First-principles data

## cubic CoMnTe (#216), Zn(Co), 1 in 8
PBEsol results
electronic DOS in a window of about ±0.4 eV centered on the Fermi energy: 0.390 states/eV per atom
spin polarization ratio near the Fermi energy: 65.30 %
net spin magnetisation per cell: 35 μB
highest spin moment of any atom: 3.630 μB

## hexagonal VNb2N3 (#187)
WC results
electronic DOS in a window of about ±0.4 eV centered on the Fermi energy: 0.210 states/eV per atom

## monoclinic ThBaTe4 (#12), I(Te) (next to 1 Te), 1 in 24
r2SCAN results
electronic DOS in a window of about ±0.4 eV centered on the Fermi energy: 0.108 states/eV per atom

## rhombohedral NbZr3C4 (#166), neutral Nb(Zr) (site 2 of 2), 32-atom cell
PBE results
electronic DOS in a window of about ±0.4 eV centered on the Fermi energy: 0.262 states/eV per atom

## Re2Mo2SeS7, freestanding sheet
PBEsol results
electronic DOS in a window of about ±0.4 eV centered on the Fermi energy: 0.328 states/eV per atom
mixing energy relative to isostructural MoReS4 and MoReSe4 sheets: -5.591 meV per atom

## tetragonal Co3Pt4Fe (#115)
WC results
electronic DOS in a window of about ±0.4 eV centered on the Fermi energy: 1.152 states/eV per atom
spin polarization ratio near the Fermi energy: -42.73 %
highest spin moment of any atom: 2.872 μB

## Ta2W2Mo2As5P (Cm)
r2SCAN results
electronic DOS in a window of about ±0.4 eV centered on the Fermi energy: 0.423 states/eV per atom

## rhombohedral Li2Si (#166), In(Si), 1 in 8
PBE results
electronic DOS in a window of about ±0.4 eV centered on the Fermi energy: 0.186 states/eV per atom

## tetragonal cupric sulfide (#131), Al(Cu), 1 in 16
LDA results
electronic DOS in a window of about ±0.4 eV centered on the Fermi energy: 0.374 states/eV per atom

## rock-salt indium monoselenide (#225)
PBE results
electronic DOS in a window of about ±0.4 eV centered on the Fermi energy: 0.453 states/eV per atom

## trigonal Ge3C (#156), neutral Va(Ge) (site 6 of 6), 32-atom cell
r2SCAN results
electronic DOS in a window of about ±0.4 eV centered on the Fermi energy: 0.164 states/eV per atom

## Si2CGe (P3m1), neutral Si vacancy (next to 3 C), 32-atom cell
GFN1-xTB (tight binding) results
electronic DOS in a window of about ±0.4 eV centered on the Fermi energy: 0.175 states/eV per atom